1. gaseous CoCp(py)⁺, quartet, cation of: (cyclopentadienyl)(pyridine)cobalt: ωB97X-D3(BJ) shortest Co-C distance (center to ligand) 2.124 Å, longest Co-C distance (center to ligand) 2.252 Å, Co-N distance 1.985 Å, Cp-Co-N angle 148 degrees
2. gaseous CoH(cod)⁺, doublet, rearranged, cation of: (1,5-cyclooctadiene)hydridocobalt: ωB97X-D3(BJ) (remark: a ground state's spin is unsure) shortest Co-C distance 1.940 Å
3. gaseous Co(CF3)(CO)4⁻, doublet, anion of: tetracarbonyl(trifluoromethyl)cobalt: ωB97X-D3(BJ) shortest Co-C distance (center to ligand) 1.785 Å, longest Co-C distance (center to ligand) 2.060 Å, smallest C-Co-C angle 88 degrees, largest C-Co-C angle 177 degrees